{"formula": "threefold-coordinated Si atom (O_3≡Si•) near the interface of SiO₂ on Si(001) (model 2)", "case": "2.6 Å into the amorphous SiO2 from interface 1, total charge 0, reaction: Si-H + H2S → Si-SH + H2", "xc": "HISS", "remark": "one path at one site in one model; more than one step, with one saddle converged; not checked against measurements", "transition-state energy relative to the isolated neutral passivated site and gas-phase H₂S [eV]": 2.78}